Calculated properties

crystal & space group & case & theory & remark & result \\
\hline
amorphous MoO$_{3}$ surface bearing 4.1 OH groups per square nanometer, a model of the native oxide on Mo metal & - & reaction O-H* + MoO2Cl2 → O-MoO2Cl* + HCl at a full inhibitor layer of (dimethylamino)trimethylsilane (bound by SiMe3(NMe2) + H* → SiC3H9* + C2H7N; 2.7 per nm²), less one molecule per cell,, A = 1.46 nm² per cell & ωB97M-V//r²SCAN+rVV10 & not checked against measurements; a structure isn't fully relaxed; one patch of a glass that a learned potential made & reaction energy (from the separated reactants to the separated products) 0.23 eV \\
S_Ga point defect in suspended monolayer GaS & - & - & HSE06 hybrid DFT & such values missed their lab check & transition level above valence band (-1/-2) 3.33 eV; transition level below conduction band (-1/-2) -0.09 eV; transition level relative to the vacuum level (-1/-2) -3.45 eV \\
Ce-doped tetragonal HfO$_{2}$ (P42/nmc) with 3.12% of the cation sites substituted & - & fully relaxed Hf$_{31}$CeO$_{64}$ supercell, one special quasi-random structure & DFT-LDA & not checked against measurements & mean optical permittivity 5.32 \\
gaseous As(SiH3)3 & - & name: tris(silyl)arsine & B2GP-PLYP-D3(BJ)//ωB97X-D3(BJ) & not checked against measurements & vertical ionization energy 9.27 eV; adiabatic ionization energy 8.04 eV; adiabatic electron affinity -0.06 eV; anion vertical detachment energy 1.46 eV \\
reaction PO$_{2}$⁺(g) → PO(g) + O⁺(g) & - & - & ωB97M-V//ωB97X-D3(BJ) & not checked against measurements & dissociation energy at 0 K 8.10 eV \\
Ru(0001) (clean surface) & - & reaction aniline → NHPh* + H* (by N-H scission), A = 1.01 nm² per cell & rev-vdW-DF2//r²SCAN+rVV10 & not checked against measurements & reaction energy (from the separated reactants to the adsorbed products, with the surface annealed) -3.03 eV \\
Cu & Fm-3m & step along [011] on the (100) surface, unreconstructed, one layer high, from the vicinal (7 -1 1) surface with terraces 8.8 Å wide & LDA on rescaled PBEsol geometries & rough, as it depends on the slab's thickness; such dipoles came out smaller than the few measured ones & step dipole moment per period (positive if it lowers the work function) 0.039 D \\
α-alumina & No. 167 & (V$_{\mathrm{O}}$–Si$_{\mathrm{Al}}$) defect complex, net charge +1 e & r2SCAN meta-GGA & - & Bader charge of O (one atom 2.1 Å from the defect's centre) -1.68 e; Bader charge of O (mean over 3 atoms 2.2 Å from the defect's centre) -1.67 e; Bader charge of Al (one atom 2.2 Å from the defect's centre) 2.47 e; Bader charge of Al (one atom 2.4 Å from the defect's centre) 2.40 e; Bader charge of O (one atom 2.7 Å from the defect's centre) -1.70 e; Bader charge of Al (one atom 2.7 Å from the defect's centre) 2.47 e \\
gas-phase reaction Zr(MeCp)H3 → Zr(MeCp)H2 + H & - & - & PBE0-D3(BJ) & - & Zr-H distance to the leaving ligand in the reactant 1.867 Å; total Wiberg-Mayer bond order to the leaving ligand 0.85; relaxed force constant of the bond that breaks 149 N/m; Bader charge on the leaving ligand in the reactant -0.57 e; electronic dissociation energy to unrelaxed fragments 314 kJ/mol \\
cuprite cuprous oxide & - & H$_{\mathrm{O}}$ defect & HSE06 hybrid DFT & this method missed its lab check & highest stable charge 1 e; lowest stable charge -1 e \\
cubic dysprosium oxide & - & F$_{\mathrm{O}}$ defect & HSE06 hybrid DFT & a further charge may be stable; this method missed its lab check & highest stable charge 1 e; lowest stable charge 0.00 e \\
Sc$_{3}$RhC$_{4}$ & No. 71 & crystal structure from r²SCAN, cell edges a, b, c in order of increasing length & r2SCAN meta-GGA & the lattice has imaginary phonons at 295 K in one or more functionals & mean Fermi velocity 4.56 ×10⁵ m/s \\
Si-doped CaTiO$_{3}$ perovskite (1 Si replacing Ti per 8 f.u.) & - & fully relaxed, space group P-1, pseudocubic a ≤ b ≤ c, single-domain response at constant strain, 0 K & DFT (PBEsol) & the same calculation in r2SCAN+rVV10 missed its lab check; functionals disagree over twofold along one direction; r2SCAN+rVV10 overestimates undoped CaTiO3's permittivity & lowest principal static permittivity 197; middle principal static permittivity 232; highest principal static permittivity 298 \\
amorphous HfO$_{2}$ with 6.7 OH groups/nm² & - & surface O atom (bonded to 2 H and Hf; donating an H bond to Cl, donating an H bond to O; 2.8 Å below the adsorbate-free surface's top heavy atom) beside intact adsorbed TiCl4, at a coverage of 0.84/nm² & r²SCAN on r²SCAN+rVV10 geometries & one small patch, and a learned potential made the glass; a bond of the surface opens & Bader charge of O (ground state) -1.39 e; Bader charge of O (with the core hole, counting its charge) -0.89 e \\
an isolated pair of neutral Mo and Re atoms & - & lowest electronic state found, positive if the Re end is positive & scalar-relativistic r²SCAN & - & dipole moment (0.35 Å apart) -0.41 D; dipole moment (0.4 Å apart) -1.34 D; dipole moment (0.45 Å apart) 0.30 D; dipole moment (0.5 Å apart) -0.25 D; dipole moment (0.6 Å apart) -3.50 D; dipole moment (0.7 Å apart) -4.29 D \\
gaseous AuS & - & name: gold monosulfide & CCSD(T)//ωB97X-D3(BJ) & not checked against measurements & vertical ionization energy 8.97 eV; adiabatic ionization energy 8.96 eV; vertical electron affinity 2.45 eV; adiabatic electron affinity 2.45 eV; anion vertical detachment energy 2.46 eV \\
InAs (indium arsenide) & No. 216 & Ga_In at the (111) intrinsic stacking fault, q = 0, with respect to the same defect in the bulk & r²SCAN (VASP) & not checked against measurements & site energy (0.4 Å from the fault's middle towards the cation face, in hexagonal stacking) 0.020 eV; site energy (3.1 Å from the fault's middle towards the anion face, in hexagonal stacking) 0.019 eV; site energy (4.0 Å from the fault's middle towards the cation face, in cubic stacking) 0.002 eV; site energy (11.1 Å from the fault's middle towards the cation face, in cubic stacking) 0.000 eV \\
reaction NH* + O* → OH* + N* on Si-terminated CoSi2(111) precovered with 16.1 Si per nm² & - & in-plane cell area 1.12 nm² & harmonic transition-state theory on r²SCAN+rVV10//rev-vdW-DF2 & the same calculation in rev-vdW-DF2 missed its lab check on clean surfaces' barriers & log10 of the forward rate constant in s⁻¹ (200 °C, per site at unit coverages) 8.1; log10 of the forward rate constant in s⁻¹ (300 °C, per site at unit coverages) 9.0; log10 of the forward rate constant in s⁻¹ (400 °C, per site at unit coverages) 9.6 \\
Ir (iridium) & No. 225 & freestanding [111]-oriented nanowire, 0.44 nm in diameter,, 7 atoms per period & RPBE on rescaled r²SCAN geometries & - & largest atomic magnetic moment 1.44 μB; lowest atomic magnetic moment (negative if opposed to the largest) 0.40 μB; net sum of the atomic magnetic moments (per 7-atom cell) 7.51 μB \\
an isolated pair of neutral Ir and Hg atoms & - & lowest electronic state found, relative to the separate atoms & scalar-relativistic MP2 & not checked against measurements & interaction energy (0.45 Å apart) 8069.1 eV; interaction energy (1 Å apart) 350.8 eV; interaction energy (1.1 Å apart) 222.8 eV \\
a-InGaZnO$_{4}$ (low density, 5.53 g/cc) & - & O atom (of a hydroxyl; neighbours Zn at 2.09 Å (which has 4 O), Ga at 2.11 Å (5 O), In at 2.15 Å (5 O); H at 0.993 Å; 0.99 Å from the defect) at interstitial H (charge +1; as a hydroxyl; nearest metals Zn at 2.5 Å, In at 2.6 Å, Zn at 2.6 Å, Ga at 2.7 Å and Zn at 2.9 Å) & r²SCAN ΔSCF & a learned potential made the glass; the structure isn't a minimum in HSE06; includes a lasting rearrangement of the glass; without the cell's charged background, about 0.2 eV higher per unit of positive charge & core-level O 1s binding-energy shift (relative to its element's mean in the defect-free film) 1.45 eV \\
gas-phase protolysis MoCp(CO)2(NO) + N2H4 → Mo(NH2NH)(CO)2(NO) + CpH & - & - & ωB97X-D3(BJ) & - & Mo-C distance (reacting bond in the first reactant) 2.34 Å; Mo-C Mayer bond order (reacting bond in the first reactant) 1.78; Hirshfeld charge on the Mo in the first reactant 0.36 e; H-N distance (reacting bond in the second reactant) 1.02 Å; H-N Mayer bond order (reacting bond in the second reactant) 0.99 \\
the gas-phase oxidative addition Rh(EtCp) + SiH4 → RhH(EtCp)(SiH3) & - & - & PBE0-D3(BJ)//ωB97X-D3(BJ) & the same calculation in ωB97M-V missed its lab check on transition metals' reaction enthalpies & reaction enthalpy at 298 K -208.3 kJ/mol \\
phosphorus atom replacing sulfur in a free-standing 2H-WS$_{2}$ monolayer & - & - & rev-vdW-DF2 & - & most stable charge with Fermi level in mid gap -1 e \\
W(110) (clean surface) & - & Mo(CO)6 adsorbed on a full inhibitor layer of hexanethiol (bound by HexSH → C6H13S* + ½ H2; 6.1 per nm²), less one molecule per cell,, 1.48 nm² periodic slab, gas held at 10 Pa & transition-state theory on rev-vdW-DF2//r²SCAN+rVV10 & not checked against measurements; the reference layer relaxed to a lower form; with estimated vibrations & log10 of the equilibrium fractional coverage by the intact molecule, ignoring reactions (250 °C) -9.4 \\
2H-phase MoSe$_{2}$ (P63/mmc) with 1.56% P-for-Se substitution (dopant concentration 5.0×10²⁰ cm⁻³) & - & periodically doped bulk layered solid, neutral dopants, cell held at the pristine r2SCAN+rVV10 size and shape, no spin-orbit interaction & r²SCAN on r²SCAN+rVV10 geometries & the same calculation in HSE06 missed its lab check; the sampled k-points may miss some valleys & optical effective mass (undoped host with as many holes in jellium) 1.00 m_e; unscreened plasma energy (undoped host with as many holes in jellium) 0.834 eV \\
wurtzite Al$_{0.67}$Sc$_{0.33}$N(0001) film sandwiched between Al-terminated IrAl(001) electrodes under short-circuit conditions & - & thickness 8 cation layers, zigzag-chain ordering of the minority cation, IrAl in the CsCl structure strained to the film's in-plane lattice, single domain, abrupt interfaces & TASK on r²SCAN+rVV10 geometries & the same calculation in HSE06 missed its lab check; the electrode is strained by up to 5.7% & electron barrier (interface that the polarization points away from) 0.62 eV; electron barrier (interface that the polarization points toward) 2.00 eV; hole barrier (interface that the polarization points away from) 3.46 eV; hole barrier (interface that the polarization points toward) 2.08 eV \\
B substitution for Si at the (114)[1-10] symmetric tilt GB in C11b-type WSi$_{2}$ & - & most stable site, solute coverage of 1 atom per 0.82 nm² & r2SCAN meta-GGA & - & shortest B-Si distance from the solute 2.16 Å; shortest B-W distance from the solute 2.26 Å; Bader charge of the B solute -0.91 e; Voronoi volume of the B solute 11.7 Å³ \\
amorphous mixed oxide of indium, gallium and zinc in the atomic proportions 1:3:2 & - & O atom (bonded to 2 In and 1 Ga; 2.66 Å from the defect) at an O vacancy holding two H (charge +2; as one H on metal and a hydroxyl; the missing O was bonded to 2 Ga and 1 Zn; nearest metals Ga at 1.7 Å, Zn at 1.9 Å, Ga at 2.5 Å, Ga at 3.1 Å and In at 3.5 Å) & r2SCAN meta-GGA & such values missed their lab check; a learned potential made the glass & quadrupole coupling C_Q of ¹⁷O 4.61 MHz; field-gradient asymmetry η 0.60 \\
Co substituting for Si at the coincidence interface of B20 CoSi(001) with Ru(0001) & - & substituting on the most compressed Si site, one antisite atom per 0.96 nm², matched at 5:15 surface cells, rotated by 11.6°, Ru strained by 2.5% and -1.4% & r2SCAN meta-GGA & not checked against measurements; an idealized interface, with no sites tried inside the Ru; the host has moments that may be an artifact; the interface was relaxed in a higher electronic state & segregation energy from a substitutional site in bulk CoSi (negative if bound) -0.27 eV \\
free-standing β-Ga$_{2}$O$_{3}$ (001) slab (C2/m phase) with 6 cation layers & - & Miller indices referred to a 12.2 × 3.0 × 5.8 Å cell, 2×1 surface cell, 1 NH$_{3}$ adsorbed per 37 Å² cell on each surface & r²SCAN+rVV10 & not checked against measurements; sensitive to the arrangement of H & magnitude of the difference between its faces' vacuum levels 0.00 eV; change in ionisation energy from the bare film (from the bulk band edge, mean of both faces) -2.98 eV \\
zinc-blende Ge$_{0.5}$Si$_{0.5}$ & - & Ga$_{\mathrm{Si}}$ defect, ordered structure, -1 charge state & r2SCAN meta-GGA & - & distance from Ga to Ge (the 4 nearest Ge) 2.42 Å; stretching force constant between Ga and Ge (the 4 nearest Ge) 7.0 eV/Å² \\